Simulation summary

Task: estimate the r2SCAN+U result for monoclinic O6Rb3Sr2U (C2/m) (temperature: 600 K).
Answer: third-order force as a percentage of the second-order force for classical thermal displacements 26, four-phonon scattering as a percentage of all scattering of heat-carrying phonons 18 and tunnelling contribution as a percentage of thermal conductivity 20

Task: estimate the DFT (r2SCAN) result for chalcopyrite Ga2AsP (I-42d).
Answer: mass-specific isochoric heat capacity at 298 K 0.366 J g⁻¹ K⁻¹